First-principles data

## C8Nb3Si5 (P3m1, #156), at a pressure of 3 GPa
r2SCAN meta-GGA results
volume: 11.7 Å³ per atom

## C14H8S2 (P21/c, #14), at a pressure of 4 GPa
HSE06+D3 results
volume: 9.2 Å³ per atom

## ZrCoGa5 intermetallic (P4/mmm, #123)
WC results
volume: 15.8 Å³ per atom

## calcium cadmium hydride Ca2CdH6 (I4/mmm, #139)
r2SCAN meta-GGA results
volume: 11.4 Å³ per atom